Calculations on ordered In0.25Ga0.75Te0.5Se0.5 in No. 156 (+2% biaxial strain in the (0001) plane, other dimensions held) with PBE+D3(BJ) yield a calculated VBM–CBM gap of 0.2 eV. With DFT-PBEsol, we obtain for Cd3S2Se in No. 156 (-3% biaxial strain in the (0001) plane) a calculated VBM–CBM gap of 0.4 eV.